strontium titanium hafnium oxide (SrTi2HfO6) (P4/mmm); r2SCAN; unit-cell parameter a: 3.879 Å; unit-cell parameter c: 7.650 Å; calculated density: 6.604 g/cm^3; average nearest-neighbour interatomic distance: 2.062 Å; shortest Sr–neighbor distance in the first coordination shell: 2.743 Å; longest Sr–neighbour distance in the first coordination sphere: 2.907 Å
barium iron tin oxide (BaFe2SnO6) (P4/mmm); PBEsol; volume: 11.2 Å³/atom
barium gold silicide (BaAu2Si) (P6_3/mmc); r2SCAN; volume: 24.7 Å³/atom
tungsten indium oxide (WInO4) (Cmmm), uniaxial strain ε = -2% along [010]; MACE-MPA-0 (machine-learned potential); volume: 12.6 Å³/atom
C4H6O2Se2 (P-1); r2SCAN+D3(BJ); formation enthalpy: -0.37 eV atom⁻¹
intermetallic Ru7PtNi2 (P3m1); PET-OMat-S (machine-learned potential); volume: 13.5 Å³/atom
Sr2TaZrO6 (R-3); HSE06; N(E) within ~0.2 eV of EF: 0.189 states/eV per atom
Zr3SnS4Se4 (P3m1); GFN1-xTB (tight binding) (remark: doubtful: it relaxed to a cell whose proportions differ from the given one's by over 8%); bulk elastic modulus: 45 GPa